tetragonal Ca5Zn4Ga (101) [P4/mmm] (10.6 Å film) was studied in hybrid DFT (HSE06) (remark: doubtful: it includes the strain energy of another functional's geometry), where its surface energy equals 0.8 J/m2.